Computed values

compound, case, method, remark, log10 of the frequency factor for reaction of the adsorbed molecule in s⁻¹ at 250 °C, decadic logarithm of the rate coefficient in s⁻¹ for reaction out of the adsorbed state at 250 °C
"model of the native oxide film on cobalt, wurtzite CoO(0001) with bridging OH at a surface density of 5.7 nm⁻²", "reaction Ru(tmm)(CO)3 → Ru(tmm)(CO)2* + CO (Ru(tmm)(CO)3 = tricarbonyl(trimethylenemethane)ruthenium) at a full inhibitor layer of 3-hexyne (bound by hexyne + H* → C6H11*; 2.8 per nm²), in-plane cell area 1.40 nm², pressure of the gas 10 Pa", transition-state theory on r2SCAN+rVV10, "not checked against measurements; from a constrained structure, not a true saddle; with estimated vibrations", 13.0, -28.2